Simulation summary

At the harmonic transition-state theory on r2SCAN+rVV10//rev-vdW-DF2 level, acac dissociation from adsorbed Al(C<sub>2</sub>H<sub>5</sub>)<sub>2</sub>(acac) on Al-terminated Ni<sub>2</sub>Al<sub>3</sub>(10-11) (acac: acetylacetonate) (remark: the same calculation in rev-vdW-DF2 missed its lab check on barriers; no saddle was found on the path) shows a log10 of the forward rate constant in s⁻¹ (200 °C) of 1.7, a log10 of the forward rate constant in s⁻¹ (300 °C) of 3.9, a log10 of the forward rate constant in s⁻¹ (400 °C) of 5.5, a log10 of the backward rate constant in s⁻¹ (300 °C, per site at unit coverages) of 6.7 and a log10 of the reaction probability per collision from the gas (300 °C) of 0.0.

At the DFT (LDA) level, an α-In2Se3-type monolayer of AlInS2Se (S-Al-Se-In-S from the bottom) (the polar form is the one with its fourfold metal below, in a form with the polarity reversed, on its own relaxed lattice) (remark: not checked against measurements) shows an energy relative to the polar form of -46.63 meV per 5-atom cell.

According to harmonic transition-state theory on r2SCAN+rVV10//rev-vdW-DF2, the reaction Mo(CH2CHCH2)Cp(CO)2* + H* → Mo(CH2CHCH2)(CO)2* + CpH* on Mo(321) precovered with 10.8 H per nm² (periodic surface cell of 1.67 square nanometres) (remark: the same calculation in rev-vdW-DF2 missed its lab check on clean surfaces' barriers; an adsorbate's ring lies on the surface, and has nearly left its metal; the barrier may be too high, as the path starts above the reactants' lowest state; a lower path, on which other bonds change too, may exist; the barrier may be too low, as DFT didn't follow the whole path; DFT didn't follow the whole path; may be too fast, as any rise to the separated fragments isn't counted) has a log10 of the forward rate constant in s⁻¹ (200 °C, per site at unit coverages) of -9.6, a log10 of the forward rate constant in s⁻¹ (300 °C, per site at unit coverages) of -5.4 and a log10 of the forward rate constant in s⁻¹ (400 °C, per site at unit coverages) of -2.5.

At the rev-vdW-DF2 level, IrCl(CO)<sub>3</sub> on the Al/Ir-terminated IrAl(110) surface at an initial Ir adatom coverage of 15.6 nm⁻² (periodic surface cell of 1.02 square nanometres) (remark: it may split as it lands) shows a shortest bond from adsorbate Ir to surface Ir of 2.64 Å, a shortest bond from adsorbate C to surface Ir of 1.97 Å, a shortest bond from adsorbate Cl to surface Ir of 2.42 Å, a longest Ir-C bond length within the adsorbate of 2.12 Å, a longest C-O bond length within the adsorbate of 1.18 Å and a Ir-Cl bond length within the adsorbate of 2.54 Å.